Simulation summary

clean m-HfO2(-111), surface Hf atom (bonded to 5 O, and to F of the adsorbate; 1.4 Å below the adsorbate-free surface's top heavy atom) beside reacted XeF2 (split into Xe (on Hf) and 2 × F (on Hf)), coverage = 0.76/nm2
functional: PBEsol ΔSCF on r²SCAN+rVV10 geometries
remark: its lab check passed, but had no case like this; other products may be lower; less sure for a transition metal in a compound
Hf 4f7/2 CLS relative to the substrate component: 0.08 eV